First-principles data

According to rev-vdW-DF2, splitting of Co(CH$_{2}$CHCH$_{2}$)(CO)* into co-products Co(CH$_{2}$CHCH$_{2}$)* and CO* on the (0001) face of cobalt has a TS Co···C distance (bond cleavage) of 2.34 Å, an imaginary frequency of the transition state (magnitude, rigid slab) of 63 cm-1, a net QTAIM charge on the adsorbate in the transition state of -0.65 e and a zero-point energy correction to the forward activation energy of -0.01 eV.
According to DD-PBE0, oxygen vacancy in amorphous In–Ga–Zn–O (In:Ga:Zn = 2:1:2) (sample #2 (161 atoms), Fermi level at the CBM, relative to ½O$_{2}$) (remark: a learned potential made the glass; not checked against measurements) has a site-minimum formation energy, charge +2 of 2.51 eV and a site-minimum formation energy, charge 0 of 2.11 eV.
At the r²SCAN+rVV10 level, GeCl$_{4}$ adsorbed on the fluorinated α-Al$_{2}$O$_{3}$(0001) surface with a bridging F density of 15.3 nm⁻² (not dissociated, surface concentration 0.73E14 cm-2) shows a nearest nonbonded approach of adsorbate Cl to surface F of 3.22 Å and a largest Ge-Cl bond length change upon adsorption of 0.002 Å.
According to CCSD(T)//ωB97X-D3(BJ), the gas-phase dissociation TaCl4I → TaCl4 + I (remark: not checked against measurements; includes a large, rough spin-orbit shift) has a 0 K bond dissociation energy of 2.11 eV.
At the r²SCAN+SOC + Boltzmann transport with a constant mean free path level, NbPtSi [Pnma, #62] (structure optimized with r2SCAN, axes chosen so that c > a > b) (remark: the same calculation in r2SCAN missed its lab check) shows an apparent carrier density 1/(e·abs(⟨R$_{H}$⟩)) at 295 K of 1.98 ×10²² cm⁻³ and a Hall mobility at 295 K divided by the mean free path in nm of 1.41 cm²/(V s).
According to PBEsol on r²SCAN+rVV10 geometries, an unsupported (100) nanosheet of 5 cation layers taken from cubic rock-salt ZnO (Fm-3m) (bare surfaces) (remark: not checked against measurements) has a specific surface energy (mean of both faces) of 0.74 J/m², an energy relative to bulk wurtzite (P63mc) of 394.0 meV per cation, an energy of the crystal that it was cut from relative to the bulk wurtzite (P63mc) phase of 226.5 meV per cation and an abs. face-to-face vacuum-level offset of 0.01 eV.
According to HSE06, GaN (wurtzite), Sc content 33.3% of all cation sites, Sc in alternate (0001) layers only (Ga$_{32}$Sc$_{16}$N$_{48}$ supercell, cell shape and volume relaxed to zero stress) (remark: not checked against measurements) has a piezoelectric coupling coefficient k$_{t}$^2 of 5.5 %.
At the r²SCAN on PBEsol geometries level, random vacancies on the C sublattice of WC (tungsten carbide) [P$\bar{6}$m2, #187] (5.9 defects per 100 lattice sites, i.e. 12% of the C sublattice) shows an estimated relative weight of W states in the Fermi-level PDOS of 95 % and an estimated relative weight of C states in the Fermi-level PDOS of 5 %.
At the harmonic transition-state theory on rev-vdW-DF2 level, Mo(PF$_{2}$)(ads) → Mo(ads) + PF$_{2}$(ads) on Mo(110) (remark: this method missed its lab check on barriers; the saddle has no imaginary mode on a rigid slab) shows a base-10 logarithm of the forward reaction rate constant in s⁻¹ at 200 °C of 10.7, a base-10 logarithm of the forward reaction rate constant in s⁻¹ at 300 °C of 11.0, a base-10 logarithm of the forward reaction rate constant in s⁻¹ at 400 °C of 11.2 and a log10 of the reverse rate coefficient in s⁻¹ per surface site at 300 °C, for unit coverages of the reacting species of 10.4.
At the harmonic transition-state theory on RPBE//rev-vdW-DF2 level, AlBr* → Al* + Br* on Al-terminated Al$_{3}$Ta(110) (remark: the surface itself rearranges; the saddle is mainly another motion than the bond's breaking) shows a base-10 logarithm of the forward reaction rate constant in s⁻¹ at 200 °C of 12.7, a base-10 logarithm of the forward reaction rate constant in s⁻¹ at 300 °C of 12.7 and a base-10 logarithm of the forward reaction rate constant in s⁻¹ at 400 °C of 12.7.
According to r²SCAN+rVV10, HNMe2 adsorbed on fluorinated rutile TiO2(110), with 5.2 terminal F and 5.2 bridging F per nm² (not dissociated, surface concentration 0.87E14 cm-2) (remark: the surface is metastable, as it has a lower form) has an E$_{def}$(surface) of 1.17 eV, a deformation energy of the adsorbate of 0.08 eV, an interaction energy of the deformed adsorbate and surface of -2.15 eV and a ΔE$_{c}$,nl on adsorption (nonlocal dispersion term) of -0.32 eV.
At the rev-vdW-DF2 level, c-CH$_{2}$CH$_{2}$CH$_{2}$CH$_{2}$CH$_{2}$CH$_{2}$CH$_{2}$CH$_{2}$/Ir(211) (remark: this method missed its lab check) shows a binding energy to the surface (negative if bound) of -0.99 eV and a ΔE$_{form}$ (ref. CH$_{4}$(g) and H$_{2}$(g)) of 4.48 eV.
According to HSE06, interstitial H in amorphous In-Ga-Zn oxide (In:Ga:Zn = 1:2:1) (171-atom sample no. 6) (remark: a learned potential made the glass; not checked against measurements; the RPA puts such levels lower in energy) has a charge transition level ε(+1/-1) below the CBM using the lowest-energy site of each charge state (-1 state restricted to the hydride) of -0.75 eV and an energy separation E$_{C}$ − E$_{T}$ for the +1/-1 transition between the lowest-energy sites of the two charge states of -0.43 eV.
At the LDA on r²SCAN+rVV10 geometries level, an unsupported 6-cation-layer (100) slab cleaved from ferroelectric o-Hf$_{0.5}$Zr$_{0.5}$O$_{2}$ (Pca21) (polar axis: c, ordering: alternate Hf and Zr planes, adsorbate loading per face: 2 HF per 26 Å²) (remark: not checked against measurements; sensitive to the arrangement of H) shows an E$_{vac}$ at the face with positive polarisation charge referenced to E$_{vac}$ at the face with negative polarisation charge of -0.17 eV.
According to rev-vdW-DF2//r²SCAN+rVV10, the reaction [C2H3O2]* + Ru(tmm)(CO)3 → [C2H3O2]Ru(tmm)(CO)2* + CO (Ru(tmm)(CO)3 = tricarbonyl(trimethylenemethane)ruthenium) at a full inhibitor layer of acetic acid (bound by AcOH + OH* → C2H3O2* + H2O; 3.8 per nm²), less one molecule per cell, on disordered RuO$_{2}$ adlayer on Ru(0001) with surface OH coverage of 3.8 per nm² (model of native RuOx on Ru) (surface cell area 1.57 nm²) (remark: not checked against measurements; its electronic state is in doubt; one patch of a glass that a learned potential made; the reference layer relaxed to a lower form) has a reaction energy from the separated reactants to the adsorbed products of 0.95 eV and an energy of the separated products relative to the separated reactants of 1.17 eV.
According to transition-state theory on rev-vdW-DF2//r²SCAN+rVV10, the reaction O-H* + RuCp2 → O-Ru(C5H5)* + CpH (RuCp2 = bis(cyclopentadienyl)ruthenium) at a full inhibitor layer of (dimethylamino)trimethylsilane (bound by SiMe3(NMe2) + H* → SiC3H9* + C2H7N; 2.8 per nm²), less one molecule per cell, on a-SiO$_{2}$ with a surface OH coverage of 4.1 per nm² (1.45 nm² periodic slab, gas held at 10 Pa) (remark: not checked against measurements; one patch of a glass that a learned potential made; the slab has a lower form; with estimated vibrations) has a base-10 logarithm of the per-site net rate in s⁻¹ at 150 °C, assuming no competing reactions of -20.7, a base-10 logarithm of the per-site net rate in s⁻¹ at 250 °C, assuming no competing reactions of -16.9 and a base-10 logarithm of the per-site net rate in s⁻¹ at 350 °C, assuming no competing reactions of -14.3.
According to r²SCAN, an O atom (of a hydroxyl; neighbours Zn at 2.13 Å (which has 5 O), In at 2.21 Å (5 O), In at 2.49 Å (6 O); H at 0.970 Å; 0.97 Å from the defect) at interstitial H (charge +1; as a hydroxyl; nearest metals Zn at 2.4 Å, Zn at 2.5 Å, In at 2.6 Å, In at 2.8 Å and Ga at 3.3 Å) in amorphous InGaZnO4 (cooled at 3 K/ps) (remark: such values missed their lab check; a learned potential made the glass) has a ¹⁷O C_Q of -5.82 MHz and an electric-field-gradient (EFG) asymmetry η of 0.21.
At the HISS level, an interstitial Ir atom in beta-silicon nitride (total magnetic moment 0 μB for q = -1 and 1 μB for q = -2) (remark: one charge is never the lowest (negative U); such barriers missed their lab check, and real ones can be far lower) shows a classical thermal barrier for electron capture from the 1D configuration-coordinate model, starting charge state -1 of 0.15 eV.
At the DD-PBE0 on HSE06 geometries level, C on O's site next to a vacancy of O in monoclinic HfO2 [P21/c] (charge +1, spin 1/2, on the O site with 4 Hf at a mean 2.20 Å and the O site with 3 Hf at a mean 2.08 Å, about C1 symmetry, nucleus: O with 4 Hf at 2.13 to 2.31 Å, 2.65 Å from the atom with the most spin) (remark: this charge is never the stable one; the sign means little, as η is near 1) shows a quadrupolar coupling constant χ of oxygen-17 of -0.93 MHz.
According to PBEsol, H atom adsorption on the (111) surface of Cu (copper) [Fm$\bar{3}$m, #225] (stepped (332) slab, no reconstruction, step type: B (close-packed, triangular microfacet), terrace width: 11.7 Å, coverage: 1 H per 7.6 Å of step, site: fcc hollow at step, Cu coordination: 2 edge + 1 terrace) (remark: not checked against measurements; sensitive to the k-mesh) has a ΔE vs. lowest-energy terrace site of -0.08 eV.
At the ωB97M(2) with measured sublimation enthalpies and rev-vdW-DF2's formation energy of the solid level, the reaction 5 Al(N(CH3)2)3(g) + Ti(N(CH3)2)2Cl2(g) → Al3Ti(s) + 2 AlCl(g) + 17 CH3NCH2(g) + 17/2 H2(g) (remark: the same calculation in ωB97M-V missed its lab check) shows a ΔH(298 K) of reaction of 25.70 eV.
At the r²SCAN level, an H atom (neighbours In at 1.79 Å (which has 3 O), In at 1.79 Å (5 O); nearest O at 2.36 and 2.54 Å) at an O vacancy holding two H (charge 0; as two H on metals; the missing O was bonded to 2 In, 1 Ga and 1 Zn; nearest metals In at 1.6 Å, Ga at 1.8 Å, Zn at 2.7 Å, In at 3.3 Å and Ga at 3.8 Å) in amorphous oxide with a metal composition of In:Ga:Zn = 1:3:2 (remark: such values missed their lab check, which had only other elements; a learned potential made the glass; the structure isn't a minimum in HSE06; includes a lasting rearrangement of the glass) shows a ²H quadrupole coupling constant C_Q of 0.081 MHz and an electric-field-gradient (EFG) asymmetry η of 0.34.
At the PBE0-D3(BJ)/SMD//B3LYP-D4 level, the acidic hydrolysis of Si(OH)$_{3}$-OGe(OH)$_{3}$ (model cluster for the oxide of SiGe) at its Si–O bond using H$_{3}$O⁺ in aqueous medium (1 M etchant, 3 more waters treated explicitly, associative channel) (remark: this method missed its lab check; probably too high, as the hydronium must stay beside the bond) shows a Gibbs free energy of the reactant complex relative to the separated reactants at 25 °C of 15.5 kJ mol⁻¹, a ΔG at 25 °C from the separated reactants to the first transition state (Si–O bond formation with hydrogen transfer) of 79.5 kJ mol⁻¹, a ΔG for forming the first intermediate, an adduct, from the separate reactants at 25 °C of 79.8 kJ mol⁻¹, a G$_{rel}$ of intermediate 2 (adduct, 25 °C, reference: reactants at infinite separation) of 85.5 kJ mol⁻¹ and a Gibbs free energy of the product complex relative to the separated reactants at 25 °C of 31.7 kJ mol⁻¹.
At the r²SCAN level, an O atom (bonded to 3 In and 1 Ga; 3.55 Å from the defect) at an O vacancy holding two H (charge +2; as one H on metal and a hydroxyl; the missing O was bonded to 1 In and 2 Zn; nearest metals Zn at 1.9 Å, In at 2.2 Å, Zn at 2.4 Å, In at 3.1 Å and Zn at 3.6 Å) in amorphous oxide with a metal composition of In:Ga:Zn = 2:1:3 (remark: not checked against measurements; a learned potential made the glass; without the cell's charged background, about 0.2 eV higher per unit of positive charge; with the core hole its sign may differ) shows an O 1s XPS binding energy shift (initial-state approximation) referenced to the mean of all O sites in the defect-free film of 0.52 eV and a change in the atom's initial-state O 1s binding energy on introducing the defect of 0.22 eV.